In₃Ge (space group I4/mmm, #139)
functional: HSE06
remark: doubtful: it relaxed to a cell whose proportions differ from the given one's by over 8%
computed band gap: 0.00 eV

AgMnSc₂C (space group P4/mmm, #123), +1.5% uniaxial deformation along [001], cell otherwise fixed
functional: HSE06
computed band gap: 0.00 eV

SnSi₃ (space group R3m, #160), (0001) biaxial strain, ε = +0.8%
functional: HSE06
computed band gap: 0.77 eV

orthorhombic Bi₂SiO₅ (space group Cmc2₁, #36), -3% uniaxial deformation along [100], cell otherwise fixed
functional: HSE06
computed band gap: 3.86 eV